Calculated properties

PBEsol predicts that Ta2NbWAl12 (space group Pmmm) (at 5 GPa) has a unit-cell parameter a of 3.786 Å, a unit-cell edge length b of 7.537 Å, a lattice parameter c of 8.355 Å, a density of 6.702 g cm⁻³, an average nearest-neighbour interatomic distance of 2.666 Å and a minimum first-shell distance around W of 2.654 Å.
PBE gives CuPt-type InGaAs2 (-1% isotropic strain within the (0001) plane) a unit-cell parameter a of 4.178 Å, a lattice parameter c of 20.84 Å, a density of 5.287 g cm⁻³, an average nearest-neighbour interatomic distance of 2.528 Å, a minimum first-shell distance around Ga of 2.481 Å and a first-shell Ga bond distance (max.) of 2.537 Å.